Simulation summary

Calculations on B4Co2NiPt (space group Cm, no. 8) with r2SCAN meta-GGA (remark: doubtful: the cell and its end members may not have kept one structure) yield an energy relative to the composition-weighted average of CoNiB2 and CoPtB2 in their C2/m forms of 13.10 meV per atom.